| formula | case | theory | remark | result |
|---|---|---|---|---|
| amorphous In-Ga mixed oxide with a molar In-to-Ga ratio of 1:1 | In atom (with a share of the trapped electrons; neighbours O at 2.09, 2.19, 2.29 and 2.38 Å; nearest metal In at 2.87 Å; 1.55 Å from the defect) at an O vacancy (charge 0; the missing O was bonded to 2 In and 1 Ga; nearest metals In at 1.6 Å, In at 1.8 Å, Ga at 2.2 Å, Ga at 3.6 Å and Ga at 3.7 Å) | LAK ΔSCF on r²SCAN geometries | not checked against measurements; a learned potential made the glass | core-level In 3d binding-energy shift (relative to its element's mean in the defect-free film) -0.61 eV |
| amorphous InGaZnO_x (In/Ga/Zn molar ratio 5/1/3) | In atom (with a share of the trapped electrons; neighbours O at 2.18, 2.19, 2.28, 2.31 and 2.52 Å; nearest metal In at 2.91 Å; 1.89 Å from the defect) at an O vacancy holding one H (charge -1; as H on metal; the missing O was bonded to 2 In, 1 Ga and 1 Zn; nearest metals In at 1.8 Å, In at 1.9 Å, In at 2.7 Å, In at 3.3 Å and Ga at 3.6 Å) | r²SCAN ΔSCF | not checked against measurements; a learned potential made the glass; it may ionize in a larger cell; metals trap two of the electrons, and in HSE06 such forms are almost never as stable as charge +1; without the cell's charged background, about 0.2 eV higher per unit of positive charge | core-level In 3d binding-energy shift (relative to its element's mean in the defect-free film) -0.37 eV |
| InGaZnO4 in the amorphous phase | In atom (with a share of the trapped electrons; neighbours O at 2.06, 2.10, 2.20 and 2.35 Å; nearest metal Ga at 2.63 Å; 2.16 Å from the defect) at an O vacancy (charge 0; the missing O was bonded to 1 In and 2 Ga; nearest metals Ga at 1.9 Å, In at 2.2 Å, Ga at 3.0 Å, In at 3.0 Å and Zn at 3.5 Å) | r²SCAN ΔSCF | not checked against measurements; a learned potential made the glass; includes a lasting rearrangement of the glass | core-level In 3d binding-energy shift (relative to its element's mean in the defect-free film) -0.40 eV |
| amorphous InGaZnO_x (In/Ga/Zn molar ratio 10/1/1) | In atom (neighbours O at 2.19, 2.20, 2.24, 2.24 and 2.24 Å; H at 1.85 Å; nearest metal In at 3.28 Å; 1.85 Å from the defect) at interstitial H (charge -1; as H on metal; nearest metals In at 1.9 Å, In at 2.3 Å, In at 2.9 Å, Ga at 3.1 Å and Ga at 3.4 Å) | LAK ΔSCF on r²SCAN geometries | not checked against measurements; a learned potential made the glass; usually not the lowest form at this charge; without the cell's charged background, about 0.2 eV higher per unit of positive charge | core-level In 3d binding-energy shift (relative to its element's mean in the defect-free film) -0.04 eV |
| amorphous InGaZnO_x (In/Ga/Zn molar ratio 3/1/2) | In atom (with a share of the trapped electrons; neighbours O at 2.10, 2.19, 2.22 and 2.34 Å; nearest metal In at 2.81 Å; 3.29 Å from the defect) at interstitial H (charge -1; as a hydroxyl; nearest metals In at 2.6 Å, In at 2.7 Å, In at 3.0 Å, In at 3.0 Å and In at 3.1 Å) | LAK ΔSCF on r²SCAN geometries | not checked against measurements; a learned potential made the glass; the structure isn't a minimum in HSE06; it may ionize in a larger cell; metals trap two of the electrons, and in HSE06 such forms are almost never as stable as charge +1; includes a lasting rearrangement of the glass; without the cell's charged background, about 0.2 eV higher per unit of positive charge | core-level In 3d binding-energy shift (relative to its element's mean in the defect-free film) -0.79 eV |
| amorphous In-Ga mixed oxide with a molar In-to-Ga ratio of 2:1 | In atom (neighbours O at 2.17, 2.23, 2.23, 2.25 and 2.29 Å; H at 1.86 Å; nearest metal In at 3.19 Å; 1.86 Å from the defect) at an O vacancy holding two H (charge 0; as two H on metals; the missing O was bonded to 4 In; nearest metals In at 2.1 Å, In at 2.2 Å, In at 2.6 Å, In at 2.6 Å and In at 3.5 Å) | LAK ΔSCF on r²SCAN geometries | not checked against measurements; a learned potential made the glass | core-level In 3d binding-energy shift (relative to its element's mean in the defect-free film) 0.21 eV |
| amorphous InGaZnO_x (In/Ga/Zn molar ratio 4/1/1) | In atom (neighbours O at 2.03, 2.06, 2.11, 2.18 and 2.28 Å; nearest metal Ga at 3.30 Å; 2.76 Å from the defect) at interstitial H (charge +1; as a hydroxyl; nearest metals In at 2.7 Å, Ga at 2.7 Å, In at 2.7 Å, In at 2.8 Å and In at 2.9 Å) | HSE06 ΔSCF on r²SCAN geometries | not checked against measurements; a learned potential made the glass; without the cell's charged background, about 0.2 eV higher per unit of positive charge | core-level In 3d binding-energy shift (relative to its element's mean in the defect-free film) 0.53 eV |
| amorphous In-Zn mixed oxide with a molar In-to-Zn ratio of 5:1 | In atom (with a share of the trapped electrons; neighbours O at 2.11, 2.16, 2.25, 2.34 and 2.62 Å; nearest metal In at 2.98 Å; 2.4 Å from the defect) at an O vacancy (charge 0; the missing O was bonded to 4 In; nearest metals In at 2.0 Å, In at 2.1 Å, In at 2.3 Å, In at 2.4 Å and In at 3.5 Å) | r²SCAN ΔSCF | not checked against measurements; a learned potential made the glass; it may ionize in a larger cell | core-level In 3d binding-energy shift (relative to its element's mean in the defect-free film) -0.48 eV |
| cubic diindium trioxide | phosphorus substituting for oxygen, charge +1, atom: In with 4 O at 2.09 to 2.18 Å and 1 P at 2.34 Å, 2.3 Å from the defect | r²SCAN ΔSCF | such values missed their lab check, which had only other elements | core-level In 3d binding-energy shift (relative to the same site in the perfect crystal) 0.29 eV; core-level In 3d binding-energy shift (relative to the mean over In's sites in the perfect crystal) 0.30 eV; initial-state part of the In 3d shift (relative to the same site in the perfect crystal) 0.65 eV; final-state (screening) part of the In 3d shift (relative to the same site in the perfect crystal) -0.36 eV |
| amorphous Al2O3 on an amorphous InGa3Zn2O8 substrate | In atom (bonded to 5 O at 2.03 to 2.31 Å; 3.1 Å from the defect's centre; 2.4 Å into the amorphous InGa3Zn2O8 from the interface) at an O vacancy with added 2 H (charge +4; 0.7 Å into the amorphous InGa3Zn2O8 from the interface) in a stack | HSE06 ΔSCF | atoms' shifts narrowly missed their lab check; one small model of the interface; includes a wider rearrangement of the stack; the passivant doesn't stay bonded at the defect | core-level In 3d binding-energy shift (relative to the mean line inside the amorphous InGa3Zn2O8 without the defect) 0.93 eV |
| amorphous InGaZnO_x (In/Ga/Zn molar ratio 1/4/1) | In atom (neighbours O at 2.08, 2.13, 2.15, 2.21, 2.21 and 2.25 Å; nearest metal Ga at 2.82 Å), defect-free, melt-quenched sample 2 | LAK ΔSCF on r²SCAN geometries | not checked against measurements; a learned potential made the glass | core-level In 3d binding-energy shift (relative to its element's mean in the defect-free film) -0.29 eV |
| amorphous In-Zn oxide (In:Zn = 1:1) | In atom (neighbours O at 2.05, 2.07, 2.09 and 2.10 Å; nearest metal Zn at 3.12 Å; 2.29 Å from the defect) at an O vacancy (charge +2; the missing O was bonded to 2 In and 2 Zn; nearest metals Zn at 2.1 Å, In at 2.3 Å, In at 2.5 Å, Zn at 3.0 Å and Zn at 3.1 Å) | LAK ΔSCF on r²SCAN geometries | not checked against measurements; a learned potential made the glass; without the cell's charged background, about 0.2 eV higher per unit of positive charge | core-level In 3d binding-energy shift (relative to its element's mean in the defect-free film) 0.34 eV |
| amorphous In-Ga-Zn oxide (In:Ga:Zn = 1:1:2) | In atom (neighbours O at 2.06, 2.12, 2.13, 2.13 and 2.27 Å; nearest metal Zn at 2.90 Å), defect-free, quenched sample 2 | r²SCAN ΔSCF | not checked against measurements; a learned potential made the glass | core-level In 3d binding-energy shift (relative to its element's mean in the defect-free film) -0.22 eV |
| amorphous In-Ga-Zn oxide (In:Ga:Zn = 2:2:1) | In atom (neighbours O at 2.13, 2.16, 2.26, 2.41 and 2.44 Å; H at 1.89 Å; nearest metal In at 3.25 Å; 1.89 Å from the defect) at interstitial H (charge -1; as H on metal; nearest metals In at 1.9 Å, In at 2.0 Å, Zn at 2.5 Å, Ga at 2.7 Å and Zn at 3.1 Å) | LAK ΔSCF on r²SCAN geometries | not checked against measurements; a learned potential made the glass; usually not the lowest form at this charge; includes a lasting rearrangement of the glass; without the cell's charged background, about 0.2 eV higher per unit of positive charge | core-level In 3d binding-energy shift (relative to its element's mean in the defect-free film) 0.45 eV |
| amorphous InGaZnO_x (In/Ga/Zn molar ratio 2/1/2) | In atom (with a share of the trapped electrons; neighbours O at 2.10, 2.24, 2.32, 2.39 and 2.43 Å; nearest metal In at 2.83 Å; 2.41 Å from the defect) at interstitial H (charge -1; as a hydroxyl; nearest metals Ga at 2.3 Å, In at 2.4 Å, In at 2.6 Å, Zn at 2.7 Å and In at 2.9 Å) | LAK ΔSCF on r²SCAN geometries | not checked against measurements; a learned potential made the glass; metals trap two of the electrons, and in HSE06 such forms are almost never as stable as charge +1; without the cell's charged background, about 0.2 eV higher per unit of positive charge | core-level In 3d binding-energy shift (relative to its element's mean in the defect-free film) -0.08 eV |
| amorphous InGaZnO_x (In/Ga/Zn molar ratio 5/1/6) | In atom (with a share of the trapped electrons; neighbours O at 2.15, 2.21, 2.24 and 2.26 Å; nearest metal Zn at 2.72 Å; 4.64 Å from the defect) at an O vacancy holding one H (charge -1; as H on metal; the missing O was bonded to 1 In, 1 Ga and 2 Zn; nearest metals Zn at 1.9 Å, Ga at 1.9 Å, In at 2.2 Å, Zn at 2.3 Å and Zn at 3.4 Å) | LAK ΔSCF on r²SCAN geometries | not checked against measurements; a learned potential made the glass; it may ionize in a larger cell; metals trap two of the electrons, and in HSE06 such forms are almost never as stable as charge +1; without the cell's charged background, about 0.2 eV higher per unit of positive charge | core-level In 3d binding-energy shift (relative to its element's mean in the defect-free film) -0.63 eV |
| amorphous In-Ga-Zn oxide (In:Ga:Zn = 1:3:2) | In atom (with a share of the trapped electrons; neighbours O at 2.07, 2.18, 2.26 and 2.29 Å; nearest metal Ga at 2.70 Å; 1.71 Å from the defect) at an O vacancy (charge 0; the missing O was bonded to 2 In and 1 Ga; nearest metals Ga at 1.6 Å, In at 1.7 Å, In at 2.2 Å, Zn at 2.7 Å and Ga at 2.7 Å) | LAK ΔSCF on r²SCAN geometries | not checked against measurements; a learned potential made the glass | core-level In 3d binding-energy shift (relative to its element's mean in the defect-free film) 0.10 eV |
| amorphous In-Ga mixed oxide with a molar In-to-Ga ratio of 3:1 | In atom (with a share of the trapped electrons; neighbours O at 2.11, 2.13, 2.23, 2.31 and 2.38 Å; nearest metal Ga at 2.78 Å; 1.95 Å from the defect) at an O vacancy (charge 0; the missing O was bonded to 2 In and 1 Ga; nearest metals Ga at 1.6 Å, In at 2.0 Å, In at 2.6 Å, In at 2.9 Å and In at 3.7 Å) | r²SCAN ΔSCF | not checked against measurements; a learned potential made the glass | core-level In 3d binding-energy shift (relative to its element's mean in the defect-free film) -0.30 eV |
| amorphous InGaZnO_x (In/Ga/Zn molar ratio 3/1/1) | In atom (with a share of the trapped electrons; neighbours O at 2.01, 2.15, 2.17 and 2.36 Å; nearest metal Ga at 2.63 Å; 1.63 Å from the defect) at an O vacancy holding one H (charge -1; as H on metal; the missing O was bonded to 2 In and 2 Zn; nearest metals Ga at 1.6 Å, In at 1.6 Å, Zn at 2.1 Å, Ga at 3.2 Å and Zn at 3.4 Å) | LAK ΔSCF on r²SCAN geometries | not checked against measurements; a learned potential made the glass; it may ionize in a larger cell; metals trap two of the electrons, and in HSE06 such forms are almost never as stable as charge +1; without the cell's charged background, about 0.2 eV higher per unit of positive charge | core-level In 3d binding-energy shift (relative to its element's mean in the defect-free film) -0.84 eV |